| crystal | system | theory | remark | log10 of the Mo(110)/SiO2 uptake rate ratio at 150 °C | log10 of the Mo(110)/SiO2 uptake rate ratio at 250 °C | log10 of the Mo(110)/SiO2 uptake rate ratio at 350 °C |
|---|---|---|---|---|---|---|
| Mo(110) (clean) vs. a-SiO2 (4.1 OH nm⁻²) | initial uptake of Mo(CO)6 after the inhibitor 1,3-dimethylimidazol-2-ylidene (100 Pa; a full layer wherever it stays), 10 Pa precursor partial pressure | transition-state theory on optB88-vdW//r2SCAN+rVV10 (no better than guessing on published processes) | r2SCAN+rVV10 missed its lab check on sticking probabilities; first steps on ideal surfaces, not a film's selectivity; one patch of a glass that a learned potential made; the slab has a lower form; this approach missed its lab check on selectivity; uptake on Mo(110) may be too high; uptake on SiO2 may be too high | -8.9 | -7.8 | -7.1 |